Calculated properties

| compound | system | functional | remark | ionisation energy of occupied level 7, counted from the highest, degenerate levels grouped [eV] | ionisation energy of occupied level 8, counted from the highest, degenerate levels grouped [eV] | ionisation energy of occupied level 9, counted from the highest, degenerate levels grouped [eV] | ionisation energy of occupied level 10, counted from the highest, degenerate levels grouped [eV] | ionisation energy of occupied level 11, counted from the highest, degenerate levels grouped [eV] | ionisation energy of occupied level 12, counted from the highest, degenerate levels grouped [eV] |
|---|---|---|---|---|---|---|---|---|---|
| gaseous FeCp2 | name: bis(cyclopentadienyl)iron | G0W0@ωB97X-D3(BJ)//ωB97X-D3(BJ) | not checked against measurements | 13.7 | 13.7 | 13.9 | 17.3 | 17.6 | 17.9 |
| gaseous Ni(C2H4)(CO)3 | name: tricarbonyl(ethylene)nickel | G0W0@ωB97X-D3(BJ)//ωB97X-D3(BJ) | not checked against measurements | 14.7 | 14.9 | 15.9 | 16.2 | 16.5 | 18.9 |